Simulation summary

compound	space group	system	theory	remark	result
TaNbCSn	P-3m1, #164	cell parameters taken from VNbCSn	r2SCAN	-	mean distance to the nearest neighbour 2.342 Å; mean distance from the Ta site to its 3 nearest neighbours 2.164 Å
Mg2ScCu	P4mm, #99	-	PBEsol	without LO-TO splitting	highest zone-center phonon 244 cm-1
Sn2TeSe6	C2/m, #12	-	LDA	-	bulk modulus 34 GPa
ScRh2Ni	P4/mmm, #123	-	PET-OMat-S (machine-learned potential)	-	lowest optical phonon at the zone centre (negative if imaginary) 141.9 cm⁻¹